4H-carborundum (P63mc, hexagonal), vanadium hopping between interstitial positions, q=0, unpaired electrons: 1 / r2SCAN (remark: The lowest form's or the saddle's largest moves, in the smaller cell and then in HSE06, add up to over 0.8 Å, so HSE06's value is less sure) / migration barrier (within the (0 0 1) plane) 2.97 eV / upper bound on the migration barrier (in all three dimensions) 3.57 eV
monoclinic hafnium(IV) oxide (P21/c, monoclinic), Fe hopping between interstitial positions, q=0, unpaired electrons: 2 / r2SCAN / migration barrier (within the (1 0 0) plane) 2.36 eV / upper bound on the migration barrier (in all three dimensions) 2.82 eV
corundum aluminum(III) oxide, Cr hopping between interstitial positions, q=+3, unpaired electrons: 3 / HSE06 (remark: 1 of the search's elastic bands or relaxations gave no result, which could hide a lower path; this method missed its lab check) / migration barrier (along [0 0 1]) 3.34 eV
BN (P63/mmc), Sn migration by the interstitial mechanism, hexagonal, charge +2 / r2SCAN / migration barrier (within the (0 0 1) plane) 0.34 eV